TM run on HfRuRhIn (space group F-43m, #216), neutral Ru antisite on the Hf site (Ru_Hf), 32-atom cell (remark: doubtful: the average over energy may be far from the value at the Fermi level itself, and can even change the other way) finished: density of states within about 0.4 eV of the Fermi energy = 0.395 states/eV per atom
HSE06 hybrid DFT run on Ta3W2Mo2 (space group Fmmm) finished: density of states within about 0.4 eV of the Fermi energy = 0.522 states/eV per atom